Task: estimate the PET-OMat-S (machine-learned potential) result for tetragonal Cr<sub>2</sub>NiCu (P4/mmm).
Answer: volume 11.4 Å³ per atom

Task: estimate the MACE-MPA-0 (machine-learned potential) result for tetragonal CoNiP (P4/nmm) (-1.5% (100) biaxial strain).
Answer: volume 10.7 Å³ per atom